DFT results

Within PBEsol on HSE06 geometries, Y on Al's site next to interstitial O in α-Al2O3 (space group R-3c) (charge -1, spin 1/2, about C1 symmetry, nucleus: O with 3 Al at 1.84 to 2.00 Å and 1 O at 1.86 Å, with the most spin) (remark: this charge is never the stable one) is found to have an isotropic hyperfine parameter a for ¹⁷O of -45.7 MHz, an axial component of the ¹⁷O hyperfine tensor, (A∥ − A_iso)/2 of -81.9 MHz, an electric quadrupole interaction constant eQV_zz/h of O-17 of -5.28 MHz and a Voronoi atomic spin population ρ of 0.476 electrons.

Within ωB97M-V/SMD//B3LYP-D4, the first transition state (TS1) along the pathway by which H3PO4 breaks the Ti–O bond of Ti(OH)3-OTi(OH)3 (a cluster representing TiO2) in water (4 further explicit waters, etchant at 1 mol/L, a path on which the metal first binds the new group; at this point: Ti-O forms) is found to have a Wiberg bond index (WBI) for the Ti-O bond to the departing group of 0.67, a net atomic charge of the titanium centre from intrinsic atomic orbitals of 1.49 e, a net atomic charge of the leaving O from IAO population analysis of -0.70 e and a WBI(Ti–O, forming) of 0.17.